Calculated properties

Within r2SCAN+U, NbVO4 (P2_1/c, #14) is found to have a rms displacement at 298 K (O, a) of 0.071 Å, a rms displacement at 298 K (O, b) of 0.072 Å and a rms displacement at 298 K (O, c) of 0.071 Å.

Within DFT-r2SCAN, o-MAX TiMo2AlC2 is found to have a rms displacement at 298 K (C, c) of 0.060 Å and a rms displacement at 298 K (C, perpendicular to c) of 0.057 Å.

Within DFT-r2SCAN, Mg2GaCr3S8 (R-3m, #166) is found to have a rms displacement at 298 K (Mg, c) of 0.093 Å, a rms displacement at 298 K (Mg, perpendicular to c) of 0.092 Å, a rms displacement at 298 K (Ga, c) of 0.083 Å, a rms displacement at 298 K (Ga, perpendicular to c) of 0.098 Å, a rms displacement at 298 K (Cr, c) of 0.078 Å and a rms displacement at 298 K (Cr, perpendicular to c) of 0.077 Å.

Within r2SCAN+rVV10, perovskite BaZrS3 (Pnma) is found to have a rms displacement at 298 K (S, a) of 0.111 Å, a rms displacement at 298 K (S, b) of 0.108 Å and a rms displacement at 298 K (S, c) of 0.109 Å.

LiPr2(CN2)2F3 (C2/c, #15) was studied in DFT-r2SCAN, where its rms displacement at 298 K (Li, a) equals 0.155 Å, its rms displacement at 298 K (Li, b) equals 0.149 Å, its rms displacement at 298 K (Li, c) equals 0.209 Å, its rms displacement at 298 K (Pr, a) equals 0.072 Å, its rms displacement at 298 K (Pr, b) equals 0.071 Å and its rms displacement at 298 K (Pr, c) equals 0.073 Å.

Sr3Fe3TaSi2O14 (P321) was studied in r2SCAN+U, where its rms displacement at 298 K (Si, c) equals 0.078 Å, its rms displacement at 298 K (Si, perpendicular to c) equals 0.084 Å, its rms displacement at 298 K (O, c) equals 0.103 Å and its rms displacement at 298 K (O, perpendicular to c) equals 0.114 Å.

Within DFT-r2SCAN, BaIrIn2 (Cmcm) is found to have a rms displacement at 298 K (Ba, a) of 0.116 Å, a rms displacement at 298 K (Ba, b) of 0.102 Å, a rms displacement at 298 K (Ba, c) of 0.109 Å, a rms displacement at 298 K (Ir, a) of 0.093 Å, a rms displacement at 298 K (Ir, b) of 0.103 Å and a rms displacement at 298 K (Ir, c) of 0.091 Å.

BaMg2Sb2 (I4/mmm) was studied in r2SCAN+rVV10, where its rms displacement at 298 K (Ba, c) equals 0.150 Å, its rms displacement at 298 K (Ba, perpendicular to c) equals 0.135 Å, its rms displacement at 298 K (Mg, c) equals 0.129 Å, its rms displacement at 298 K (Mg, perpendicular to c) equals 0.109 Å, its rms displacement at 298 K (Sb, c) equals 0.105 Å and its rms displacement at 298 K (Sb, perpendicular to c) equals 0.112 Å.

TiPN3 (Amm2) was studied in DFT-r2SCAN, where its rms displacement at 298 K (Ti, a) equals 0.051 Å, its rms displacement at 298 K (Ti, b) equals 0.077 Å, its rms displacement at 298 K (Ti, c) equals 0.070 Å, its rms displacement at 298 K (P, a) equals 0.050 Å, its rms displacement at 298 K (P, b) equals 0.062 Å and its rms displacement at 298 K (P, c) equals 0.068 Å.

MgInF5 (C2/c, #15) was studied in DFT-r2SCAN, where its rms displacement at 298 K (Mg, a) equals 0.080 Å, its rms displacement at 298 K (Mg, b) equals 0.080 Å, its rms displacement at 298 K (Mg, c) equals 0.079 Å, its rms displacement at 298 K (In, a) equals 0.071 Å, its rms displacement at 298 K (In, b) equals 0.076 Å and its rms displacement at 298 K (In, c) equals 0.081 Å.

Within DFT-r2SCAN, Sr2CuTe2F2 (P-4m2) is found to have a rms displacement at 298 K (F, c) of 0.151 Å and a rms displacement at 298 K (F, perpendicular to c) of 0.104 Å.

Within DFT-r2SCAN, Gd7YO12 (I2_12_12_1, #24) is found to have a rms displacement at 298 K (O, a) of 0.078 Å, a rms displacement at 298 K (O, b) of 0.078 Å and a rms displacement at 298 K (O, c) of 0.078 Å.